First-principles data

BiMg2O2(PO4) (Cmcm)
functional: r²SCAN
density: 5.21 g/cm³
signed distance to the hull of all other phases (positive above): -4 meV atom⁻¹
crystal binding energy relative to isolated atoms: 5.10 eV per atom

CuCd2GaTe4 (Pmn21)
functional: r²SCAN
density: 5.80 g/cm³
signed distance to the hull of all other phases (positive above): 24 meV atom⁻¹
crystal binding energy relative to isolated atoms: 2.68 eV per atom

TiNb3Sn2C2 (P3m1)
functional: r²SCAN
density: 7.78 g/cm³
signed distance to the hull of all other phases (positive above): 1 meV atom⁻¹
crystal binding energy relative to isolated atoms: 6.26 eV per atom
Fermi-level density of states: 0.44 per eV per atom

Ge2Se3 (R-3m)
functional: optB86b-vdW
density: 5.71 g/cm³
signed distance to the hull of all other phases (positive above): 20 meV atom⁻¹
Fermi-level density of states: 0.48 per eV per atom

Cu3Ta7O19 (P63/m)
functional: r²SCAN
density: 8.61 g/cm³
signed distance to the hull of all other phases (positive above): 20 meV atom⁻¹
crystal binding energy relative to isolated atoms: 6.86 eV per atom

RbNb3O8 (P2_1/m)
functional: r²SCAN
density: 4.31 g/cm³
signed distance to the hull of all other phases (positive above): 63 meV atom⁻¹
crystal binding energy relative to isolated atoms: 6.35 eV per atom

Gd12Ta3NbO28 (C2/m)
functional: r²SCAN
density: 8.29 g/cm³
signed distance to the hull of all other phases (positive above): 15 meV atom⁻¹
crystal binding energy relative to isolated atoms: 7.19 eV per atom

HfMnGe2 (Pbam)
functional: r²SCAN
density: 9.82 g/cm³
signed distance to the hull of all other phases (positive above): 11 meV atom⁻¹
crystal binding energy relative to isolated atoms: 4.80 eV per atom
Fermi-level density of states: 0.38 per eV per atom

La2Ni4SnSb3 (P-4m2)
functional: r²SCAN
density: 8.22 g/cm³
signed distance to the hull of all other phases (positive above): 6 meV atom⁻¹
crystal binding energy relative to isolated atoms: 4.46 eV per atom
Fermi-level density of states: 0.53 per eV per atom

TiS3 (P21/m)
functional: r2SCAN+rVV10
density: 3.22 g/cm³
signed distance to the hull of all other phases (positive above): -24 meV atom⁻¹
crystal binding energy relative to isolated atoms: 4.68 eV per atom
experiment: density 3.22 g/cm³ (pycnometry)

Mg14CdAl (P-6m2)
functional: r²SCAN
density: 2.28 g/cm³
signed distance to the hull of all other phases (positive above): 14 meV atom⁻¹
crystal binding energy relative to isolated atoms: 1.80 eV per atom
Fermi-level density of states: 0.36 per eV per atom

Ta2GeC (P6_3/mmc)
functional: r²SCAN
density: 13.11 g/cm³
signed distance to the hull of all other phases (positive above): 1 meV atom⁻¹
crystal binding energy relative to isolated atoms: 7.39 eV per atom
Fermi-level density of states: 0.29 per eV per atom

ZrSn2S4 (Pbam)
functional: r2SCAN+rVV10
density: 4.24 g/cm³
signed distance to the hull of all other phases (positive above): 39 meV atom⁻¹
crystal binding energy relative to isolated atoms: 4.64 eV per atom

ScTaC2 (R-3m)
functional: r²SCAN
density: 8.87 g/cm³
crystal binding energy relative to isolated atoms: 7.63 eV per atom
Fermi-level density of states: 0.121 per eV per atom

Cs3YTe3 (C2/m)
functional: r²SCAN
density: 3.81 g/cm³
signed distance to the hull of all other phases (positive above): 30 meV atom⁻¹
crystal binding energy relative to isolated atoms: 3.31 eV per atom

Ti3Pt4Sb4 (I-42m)
functional: r²SCAN
density: 9.98 g/cm³
signed distance to the hull of all other phases (positive above): -138 meV atom⁻¹
crystal binding energy relative to isolated atoms: 5.14 eV per atom